Computed values

With r²SCAN, we obtain for Pd2Te3 in R-3 a theoretical band-gap energy of 0.00 eV.
With GW (G₀W₀@r2SCAN), we obtain for monoclinic KNH2 in #11 a theoretical band-gap energy of 5.07 eV.
With HSE, we obtain for monoclinic Cd3(SH)S2Cl in #6 a theoretical band-gap energy of 2.74 eV.
Calculations on tetragonal InGaAl2Sb4 in #121 with DD-RSH-CAM with spin-orbit coupling yield a theoretical band-gap energy of 1.17 eV.
With DD-RSH-CAM with spin-orbit coupling, we obtain for rhombohedral BiScO3 in #161 a theoretical band-gap energy of 4.48 eV.
With HSE, we obtain for triclinic MnAl30GeO48 in #1 a theoretical band-gap energy of 4.47 eV.
With HSE, we obtain for orthorhombic LuAcS3 in #62 a theoretical band-gap energy of 3.51 eV.
With HSE, we obtain for tetragonal BaLa2ZnTe5 in #140 a theoretical band-gap energy of 0.75 eV.
Calculations on Rb6ZnAs2Te in R-3m with HSE yield a theoretical band-gap energy of 1.43 eV.
Calculations on Sc2Sn3Br12 in P21/m with HSE yield a theoretical band-gap energy of 3.36 eV.
With r2SCANh, we obtain for tetragonal Cu16ZnGa6ZrB8S32 in #82 a theoretical band-gap energy of 1.62 eV.
Calculations on monoclinic Tl3ScIn2Se6 in #12 with QSGW yield a theoretical band-gap energy of 0.77 eV.
With r2SCAN+rVV10, we obtain for Cs3K(TeO3)2 in P-3m1 a theoretical band-gap energy of 3.76 eV.
With G0W0 with spin-orbit coupling, we obtain for CaLaAlO4 in I4mm a theoretical band-gap energy of 5.46 eV.
With HSE, we obtain for triclinic Bi2Hg3OF10 in #1 a theoretical band-gap energy of 4.28 eV.
Calculations on monoclinic Ag6As4O13F in #8 with r²SCAN yield a theoretical band-gap energy of 0.00 eV.